Zn2SeTe in P3m1 was studied in DFT (PBEsol), where its formation energy equals -0.50 eV atom⁻¹. Within DFT (PBE), Fe2SeTe in P-3m1, trigonal (remark: doubtful) is found to have a formation energy of 0.01 eV atom⁻¹. Within DFT (PBE), Ni3PdSi4 in Pm, monoclinic (remark: doubtful: it includes the strain energy of another functional's geometry) is found to have a formation energy of -0.44 eV atom⁻¹. MgGeSb2 in Pna2_1, orthorhombic was studied in PET-OMat-S (machine-learned potential), where its formation energy equals -0.06 eV atom⁻¹. Within RPBE, SnCu3 in P-6m2, hexagonal is found to have a formation energy of 0.30 eV atom⁻¹. In experiments on SnCu3 (phase not stated), the formation enthalpy is -8 kcal/mol (298 K). Within DFT (PBEsol), HfAl2MgO6 in P-3m1, trigonal is found to have a formation energy of -2.97 eV atom⁻¹. Ta2Nb3C5 in R-3m was studied in r2SCAN meta-GGA, where its formation energy equals -0.71 eV atom⁻¹. ZrTiCrN3 in P3m1 was studied in DFT (PBEsol) (remark: not the ground state), where its formation energy equals -1.41 eV atom⁻¹. Ge4SSe7 in C2, monoclinic was studied in DFT (PBE), where its formation energy equals -0.26 eV atom⁻¹. Within rev-vdW-DF2, ZnSiF6 in P4/mmm, tetragonal is found to have a formation energy of -2.62 eV atom⁻¹. WGe2SiO8 in Cmm2, orthorhombic was studied in DFT (PBE) (remark: doubtful: it includes the strain energy of another functional's geometry), where its formation energy equals -1.80 eV atom⁻¹. A sheet of As4SSe5 was studied in DFT (PBEsol), where its formation energy equals -0.12 eV atom⁻¹. Within LAK, NbTiN2 in P2/m, monoclinic (remark: doubtful: it includes the strain energy of another functional's geometry) is found to have a formation energy of -1.45 eV atom⁻¹. GaInN2 in P3m1, trigonal was studied in DFT (PBEsol) (remark: doubtful: it includes the strain energy of another functional's geometry), where its formation energy equals -0.24 eV atom⁻¹. Within PET-MAD-S 1.6 (machine-learned potential), LaLi4Ba in F-43m, cubic is found to have a formation energy of 0.09 eV atom⁻¹. Within DFT (PBEsol), PbGe2Se3 in Immm, orthorhombic is found to have a formation energy of -0.31 eV atom⁻¹.